With GGA-PBEsol, we obtain for FPrSe (P4/nmm) a frequency of the lowest Γ-point optical mode (negative values denote imaginary frequencies) of 79.13 cm-1.

Calculations on Ca3Al2O6 (I4/mmm) with MACE-MPA-0 (machine-learned potential) yield a frequency of the lowest Γ-point optical mode (negative values denote imaginary frequencies) of 125.9 cm-1.